HfTaN2 [R-3m] by r²SCAN => net magnetic moment 0.00 μB per atom
Al7O3N5 [R3m] by r²SCAN => net magnetic moment 0.00 μB per atom
Ba2Bi2KO7 [I4/mmm] by r²SCAN => net magnetic moment 0.00 μB per atom
N [P42/mnm] by rev-vdW-DF2 => net magnetic moment 0.00 μB per atom
Fe3O5 [C2/c] by r²SCAN+U => net magnetic moment 0.50 μB per atom
Cs4TiO4 [P-1] by r²SCAN => net magnetic moment 0.00 μB per atom
B2NiO6Ru [R-3] by r²SCAN+U => net magnetic moment 0.00 μB per atom
CaCoO4Rh [Pnma] by r²SCAN => net magnetic moment 0.00 μB per atom
CoGeO6Tb2 [R-3] by r²SCAN+rVV10 (remark: 4f moments left out; the magnetic order is undecided) => net magnetic moment 0.30 μB per atom
CaMn2O8Sr3 [P4mm] by r²SCAN+U => net magnetic moment 0.00 μB per atom
I2In2MgSe2 [R-3m] by r²SCAN+rVV10 => net magnetic moment 0.00 μB per atom
HfMoTi2 [F-43m] by GGA-PBEsol (remark: the magnetic order is undecided) => net magnetic moment 0.31 μB per atom
BaLaMgTaO6 [P21] by r²SCAN => net magnetic moment 0.00 μB per atom
As2SeSnZn2 [I-4m2] by r²SCAN => net magnetic moment 0.00 μB per atom
AlF4Na [Cmcm] by r²SCAN => net magnetic moment 0.00 μB per atom
Pb4MgSe5 [I4] by r²SCAN+rVV10 => net magnetic moment 0.00 μB per atom
GaLaO6Te [P312] by r²SCAN => net magnetic moment 0.00 μB per atom
Mn3Fe3GaSiB [P-6] by r²SCAN => net magnetic moment 1.74 μB per atom
AsMoNbO10Zr [P42] by r²SCAN+rVV10 => net magnetic moment 0.00 μB per atom
CuScSe4Tl2Zn [R3m] by r²SCAN => net magnetic moment 0.00 μB per atom
YAc2RhO7 [Cmcm] by r²SCAN (remark: the magnetic order is undecided) => net magnetic moment 0.18 μB per atom
Tc7C [P21] by r²SCAN => net magnetic moment 0.00 μB per atom
NbO10VWZr [P2] by r²SCAN+rVV10 => net magnetic moment 0.00 μB per atom
O5Rb3Re [P212121] by r²SCAN => net magnetic moment 0.00 μB per atom